Calculations on Re3B (Cmcm) (r2SCAN structure, axes a < c < b) with LAK yield a ballistic conductance per area (across the (111) plane) of 0.906 ×10¹⁵ S/m². Calculations on ZrSi2-type LuGe2 (structure optimized with r2SCAN, axes chosen so that b > a > c) with HSE06 yield a ballistic conductance per area (across the (001) plane) of 0.718 ×10¹⁵ S/m², a ballistic conductance per area (across the (100) plane) of 0.610 ×10¹⁵ S/m², a ballistic conductance per area (across the (010) plane) of 0.386 ×10¹⁵ S/m², a ballistic conductance per area (across the (110) plane) of 0.603 ×10¹⁵ S/m², a ballistic conductance per area (across the (101) plane) of 0.641 ×10¹⁵ S/m² and a ballistic conductance per area (across the (011) plane) of 0.707 ×10¹⁵ S/m². Calculations on La5Cu4P4O4Cl2 (I4/mmm, no. 139) (relaxed using the r2SCAN functional) with PBEsol yield a ballistic conductance per area (across the (001) plane) of 0.00176 ×10¹⁵ S/m², a ballistic conductance per area (across the (100) plane) of 0.199 ×10¹⁵ S/m², a ballistic conductance per area (across the (110) plane) of 0.175 ×10¹⁵ S/m², a ballistic conductance per area (across the (101) plane) of 0.199 ×10¹⁵ S/m² and a ballistic conductance per area (across the (111) plane) of 0.174 ×10¹⁵ S/m². With r2SCAN + SOC, we obtain for C15 Al2Ca (remark: not checked against measurements) a ballistic conductance per area (across the (001) plane) of 0.649 ×10¹⁵ S/m², a ballistic conductance per area (across the (110) plane) of 0.642 ×10¹⁵ S/m², a ballistic conductance per area (across the (111) plane) of 0.598 ×10¹⁵ S/m² and a ballistic conductance per area (mean over all planes) of 0.640 ×10¹⁵ S/m². Calculations on Hf5CuSb3 (P63/mcm) (r2SCAN structure) with r2SCAN yield a ballistic conductance per area (across the (0001) plane) of 0.472 ×10¹⁵ S/m², a ballistic conductance per area (across the (10-10) plane) of 0.240 ×10¹⁵ S/m², a ballistic conductance per area (across the (11-20) plane) of 0.246 ×10¹⁵ S/m² and a ballistic conductance per area (across the (10-11) plane) of 0.408 ×10¹⁵ S/m². Calculations on PtSbSe (P213, no. 198) (relaxed using the r2SCAN functional) with PBEsol yield a ballistic conductance per area (across the (001) plane) of 0.372 ×10¹⁵ S/m², a ballistic conductance per area (across the (110) plane) of 0.358 ×10¹⁵ S/m² and a ballistic conductance per area (across the (111) plane) of 0.367 ×10¹⁵ S/m². Calculations on fcc cesium (relaxed using the r2SCAN functional) with LAK yield a ballistic conductance per area (across the (001) plane) of 0.236 ×10¹⁵ S/m², a ballistic conductance per area (across the (110) plane) of 0.241 ×10¹⁵ S/m² and a ballistic conductance per area (across the (111) plane) of 0.234 ×10¹⁵ S/m². With r2SCAN, we obtain for rocksalt tin monophosphide (Fm-3m, no. 225) (remark: not checked against measurements) a ballistic conductance per area (across the (001) plane) of 0.727 ×10¹⁵ S/m², a ballistic conductance per area (across the (110) plane) of 0.831 ×10¹⁵ S/m², a ballistic conductance per area (across the (111) plane) of 0.875 ×10¹⁵ S/m² and a ballistic conductance per area (mean over all planes) of 0.817 ×10¹⁵ S/m². With r2SCAN, we obtain for NiAs-type PtBi (P63/mmc) (r2SCAN structure) a ballistic conductance per area (across the (0001) plane) of 0.692 ×10¹⁵ S/m², a ballistic conductance per area (across the (10-10) plane) of 0.800 ×10¹⁵ S/m², a ballistic conductance per area (across the (11-20) plane) of 0.814 ×10¹⁵ S/m² and a ballistic conductance per area (across the (10-11) plane) of 0.761 ×10¹⁵ S/m². With r2SCAN, we obtain for BaNi2P2 (I4/mmm) (r2SCAN structure) a ballistic conductance per area (across the (001) plane) of 0.373 ×10¹⁵ S/m², a ballistic conductance per area (across the (100) plane) of 0.827 ×10¹⁵ S/m², a ballistic conductance per area (across the (110) plane) of 0.824 ×10¹⁵ S/m², a ballistic conductance per area (across the (101) plane) of 0.806 ×10¹⁵ S/m² and a ballistic conductance per area (across the (111) plane) of 0.812 ×10¹⁵ S/m². With HSE06, we obtain for HfOsSi (P-62m) (remark: not checked against measurements; the lattice has imaginary phonons at 295 K in one or more functionals) a ballistic conductance per area (across the (0001) plane) of 0.787 ×10¹⁵ S/m², a ballistic conductance per area (across the (10-10) plane) of 0.235 ×10¹⁵ S/m², a ballistic conductance per area (across the (11-20) plane) of 0.233 ×10¹⁵ S/m², a ballistic conductance per area (across the (10-11) plane) of 0.686 ×10¹⁵ S/m² and a ballistic conductance per area (mean over all planes) of 0.485 ×10¹⁵ S/m². With LAK, we obtain for β-MgPd3 (Pm-3m, no. 221) (relaxed using the r2SCAN functional) a ballistic conductance per area (across the (001) plane) of 0.833 ×10¹⁵ S/m², a ballistic conductance per area (across the (110) plane) of 0.884 ×10¹⁵ S/m² and a ballistic conductance per area (across the (111) plane) of 0.886 ×10¹⁵ S/m².